[r2SCAN] zinc-blende silicon carbide, rhenium substitutional on carbon (Re_C): distance from the Re atom to its nearest neighbour, Si (charge +3) = 2.26 Å, displacement of the Re atom from the lattice site (charge +3) = 0.92 Å, distance from the Re atom to its nearest neighbour, Si (charge +2) = 2.23 Å, displacement of the Re atom from the lattice site (charge +2) = 0.93 Å, distance from the Re atom to its nearest neighbour, Si (charge +1) = 2.21 Å, displacement of the Re atom from the lattice site (charge +1) = 0.95 Å
[HSE06] zinc-blende Ge0.5Si0.5 in F-43m, rhenium substitutional on germanium (Re_Ge): distance from the Re atom to its nearest neighbour, Si (charge 0) = 2.36 Å, displacement of the Re atom from the lattice site (charge 0) = 0.10 Å, distance from the Re atom to its nearest neighbour, Si (charge -1) = 2.33 Å, displacement of the Re atom from the lattice site (charge -1) = 0.02 Å